| formula | symmetry | method | remark | intrinsic carrier conc. (T = 300 K) [cm⁻³] | intrinsic carrier conc. (T = 600 K) [cm⁻³] | intrinsic carrier conc. (T = 900 K) [cm⁻³] |
|---|---|---|---|---|---|---|
| zirconium thallium carbide | P63/mmc | r2SCAN+SOC | The undoped crystal's own electrons and holes change the coefficient by 10 μV/K or more up to 10²¹ per cm³ at 300 K, up to 10²¹ at 600 K and up to 10²¹ at 900 K, and the second set's often at heavier doping and lower temperature too. Those values hang on the overlap, and on giving electrons and holes the same relaxation time. r2SCAN can close a real gap. HSE06 gives these bands no gap | 7.6e+21 | 7.6e+21 | 7.6e+21 |